PBE gives CdZn3O4 in Pm, monoclinic (under biaxial strain of +1.5% in the (001) plane) a maximum first-shell bond length around cadmium of 2.241 Å and a strain component in the direction normal to (001) of -1.637 %. PBE gives VSe2 in P-3m1, trigonal (remark: not the ground state) a near-Fermi-level density of states (DOS, window half-width ≈ 0.2 eV) of 0.716 states/eV per atom, an average Fermi velocity of 3.258 10⁵ m/s, a spin polarisation near the Fermi level of 0.69 % and a maximum atom-resolved spin moment of 0.287 μ_B. r²SCAN gives MgAg2FeF7 in Ima2 a magnetic moment of 0.0 Bohr magnetons per atom. PBEsol predicts that TiVCN in P4/mmm (+2% uniaxial strain along [001]) has a near-Fermi-level density of states (DOS, window half-width ≈ 0.2 eV) of 0.541 states/eV per atom, an average Fermi velocity of 4.805 10⁵ m/s and a uniaxial stress (+ tensile, − compressive) of 12.18 GPa.